When lithium at the cadmium position in tetragonal Cd2 Ge1 P4 Sn1 [I$\bar{4}$] (direct coordinates 0 0.5 0.25, Wyckoff symbol 2c) is calculated with HSE06, the transition level above valence band (0/-1) is 0.03 eV and the transition level below conduction band (0/-1) is 1.37 eV.

When a vacant silver site in rhombohedral Ag3 S1 Se3 V1 [R3m] is calculated with r2SCAN+rVV10 with HSE06 band edges, the transition level above valence band (0/-1) is 0.20 eV and the transition level below conduction band (0/-1) is 1.35 eV.

When selenium on the molybdenum site in hexagonal ordered W$_{0.875}$Mo$_{0.125}$Se$_{2}$ [P$\bar{6}$m2] is calculated with r2SCAN+rVV10 with HSE06 band edges, the transition level above valence band (+1/0) is 0.08 eV, the transition level below conduction band (+1/0) is 1.41 eV, the transition level above valence band (0/-1) is 0.88 eV, the transition level below conduction band (0/-1) is 0.60 eV, the transition level above valence band (-1/-2) is 1.35 eV and the transition level below conduction band (-1/-2) is 0.13 eV.

We ran r2SCAN+rVV10 with HSE06 band edges on tellurium at the iodine position in tetragonal I1 N1 Th1 [P4/nmm] and found that its transition level above valence band (0/-1) is 1.09 eV and its transition level below conduction band (0/-1) is 2.62 eV.